Calculated properties

An O atom (bonded to 2 In and 1 Zn; 1.73 Å from the defect) at interstitial H (charge -1; as a hydroxyl; nearest metals Zn at 2.6 Å, In at 2.6 Å, In at 2.7 Å, Ga at 3.0 Å and In at 3.4 Å) in a-InGaZnO<sub>4</sub> (cooling rate 270 K/ps) was studied in LAK on r²SCAN geometries (remark: such values missed their lab check; a learned potential made the glass; metals trap two of the electrons, and in HSE06 such forms are almost never as stable as charge +1), where its quadrupole coupling C_Q of ¹⁷O equals 2.92 MHz.